First-principles data

A Zn atom (bonded to 4 O; 2.47 Å from the defect) at an O vacancy holding two H (charge +2; as one H on metal and a hydroxyl; the missing O was bonded to 1 In, 1 Ga and 2 Zn; nearest metals Ga at 1.8 Å, Zn at 2.1 Å, In at 2.3 Å, Zn at 2.5 Å and Zn at 3.3 Å) in melt-quenched amorphous InGaZnO4 (quench rate 270 K/ps) was studied in HSE06 on r2SCAN geometries (remark: such values missed their lab check; a learned potential made the glass), where its C_Q(⁶⁷Zn) equals -20.4 MHz.
Within LAK on r2SCAN geometries, a Zn atom (bonded to 3 O; 1.44 Å from the defect) at an O vacancy holding one H (charge -1; as H on metal; the missing O was bonded to 1 Ga and 3 Zn; nearest metals Zn at 1.4 Å, Zn at 1.4 Å, Zn at 1.6 Å, Zn at 3.4 Å and Zn at 3.4 Å) in amorphous In-Ga-Zn oxide (In:Ga:Zn = 1:3:6) (remark: such values missed their lab check; a learned potential made the glass; metals trap two of the electrons, and in HSE06 such forms are almost never as stable as charge +1) is found to have a C_Q(⁶⁷Zn) of 21.8 MHz.
Within HSE06 on r2SCAN geometries, a Zn atom (bonded to 3 O; to 4 O without the defect; 1.77 Å from the defect) at an O vacancy (charge 0; the missing O was bonded to 2 In and 2 Zn; nearest metals In at 1.4 Å, Zn at 1.8 Å, Zn at 2.6 Å, In at 2.6 Å and Zn at 3.1 Å) in amorphous In-Ga-Zn-O (In:Ga:Zn = 5:1:3) (remark: such values missed their lab check; a learned potential made the glass) is found to have a C_Q(⁶⁷Zn) of -6.9 MHz.
A Zn atom (bonded to 4 O at 1.88 to 2.10 Å) in amorphous In-Ga-Zn-O (In:Ga:Zn = 3:1:1) (defect-free, melt-quenched sample 3) was studied in LAK on r2SCAN geometries (remark: such values missed their lab check; a learned potential made the glass; the sign means little, as η is near 1), where its C_Q(⁶⁷Zn) equals -24.8 MHz.
A Zn atom (bonded to 4 O; 3.83 Å from the defect) at interstitial H (charge -1; as H on metal; nearest metals Ga at 1.6 Å, Ga at 2.4 Å, In at 2.4 Å, Zn at 2.5 Å and Zn at 3.2 Å) in amorphous In-Ga-Zn-O (In:Ga:Zn = 1:1:2) was studied in LAK on r2SCAN geometries (remark: such values missed their lab check; a learned potential made the glass; usually not the lowest form at this charge), where its C_Q(⁶⁷Zn) equals 28.4 MHz.
A Zn atom (bonded to 5 O; 3.91 Å from the defect) at an O vacancy holding one H (charge -1; as H on metal; the missing O was bonded to 1 In and 3 Zn; nearest metals In at 1.4 Å, Zn at 1.8 Å, Zn at 2.1 Å, Zn at 2.7 Å and Zn at 3.3 Å) in amorphous In-Zn oxide (In:Zn = 1:3) was studied in HSE06 on r2SCAN geometries (remark: such values missed their lab check; a learned potential made the glass; it may ionize in a larger cell; metals trap two of the electrons, and in HSE06 such forms are almost never as stable as charge +1), where its C_Q(⁶⁷Zn) equals 20.4 MHz.